First-principles data

1. single F adatom on a free-standing WSe2 (2H) monolayer at 2% biaxial compression: r2SCAN+rVV10 preferred charge state when the Fermi level lies at the middle of the band gap -1 e
2. extra N atom at an interstitial site inside free-standing monolayer InSe: HSE preferred charge state when the Fermi level lies at the middle of the band gap 0.00 e, upper limit of the stable charge-state range 1 e, minimum stable defect charge q_min -1 e
3. vanadium on Mo's site beside O on Se's site in free-standing monolayer 2H-MoSe2: rev-vdW-DF2 preferred charge state when the Fermi level lies at the middle of the band gap -1 e
4. substrate-free 1L black phosphorus (phosphorene) with one adsorbed Cr atom: rev-vdW-DF2 preferred charge state when the Fermi level lies at the middle of the band gap 0.00 e
5. Fe on Pt's site in free-standing monolayer 1T-PtS2: HSE (remark: a charge is only barely stable) preferred charge state when the Fermi level lies at the middle of the band gap 0.00 e, upper limit of the stable charge-state range 1 e, minimum stable defect charge q_min -1 e
6. Y-for-B substitution in a suspended h-BN monolayer: r2SCAN+rVV10 preferred charge state when the Fermi level lies at the middle of the band gap 0.00 e
7. Sb on Se's site in free-standing monolayer PdSe2 (pentagonal): dielectric-dependent range-separated hybrid r2SCAN preferred charge state when the Fermi level lies at the middle of the band gap 0.00 e, upper limit of the stable charge-state range 1 e, minimum stable defect charge q_min -1 e
8. OH on S's site in free-standing monolayer MoSSe (Janus 2H): r2SCAN+rVV10 preferred charge state when the Fermi level lies at the middle of the band gap 1 e
9. Ga adsorbed on free-standing single-layer 2H-WS2: r2SCAN+rVV10 preferred charge state when the Fermi level lies at the middle of the band gap 1 e
10. Pt atom adsorbed on the surface of a freestanding 1T-ZrS2 monolayer: HSE preferred charge state when the Fermi level lies at the middle of the band gap 0.00 e, upper limit of the stable charge-state range 2 e, minimum stable defect charge q_min 0.00 e
11. Ni adsorbed on free-standing single-layer 2H-WTe2: HSE preferred charge state when the Fermi level lies at the middle of the band gap 0.00 e, only thermodynamically stable charge state 0.00 e
12. Zr substituting for Mo next to O substituting for S in free-standing single-layer 2H-MoS2: HSE preferred charge state when the Fermi level lies at the middle of the band gap -1 e, upper limit of the stable charge-state range 0.00 e, minimum stable defect charge q_min -2 e
13. CH2 at an tellurium site in freestanding monolayer 2H-MoTe2: dielectric-dependent range-separated hybrid r2SCAN preferred charge state when the Fermi level lies at the middle of the band gap 0.00 e, upper limit of the stable charge-state range 0.00 e, minimum stable defect charge q_min -1 e
14. an adatom of Ni on free-standing monolayer arsenene (buckled honeycomb): rev-vdW-DF2 preferred charge state when the Fermi level lies at the middle of the band gap 0.00 e
15. In atom adsorbed on the surface of a freestanding 1T-HfSe2 monolayer: HSE preferred charge state when the Fermi level lies at the middle of the band gap 1 e, upper limit of the stable charge-state range 1 e, minimum stable defect charge q_min 0.00 e
16. free-standing 1T-HfS2 ML with CO in place of one S atom: r2SCAN+rVV10 preferred charge state when the Fermi level lies at the middle of the band gap 0.00 e
17. free-standing 1T-PtSe2 ML with NO in place of one Se atom: dielectric-dependent range-separated hybrid r2SCAN preferred charge state when the Fermi level lies at the middle of the band gap 0.00 e, upper limit of the stable charge-state range 1 e, minimum stable defect charge q_min -1 e
18. Sb_Bi point defect in suspended monolayer BiOCl: HSE preferred charge state when the Fermi level lies at the middle of the band gap 0.00 e, upper limit of the stable charge-state range 2 e, minimum stable defect charge q_min 0.00 e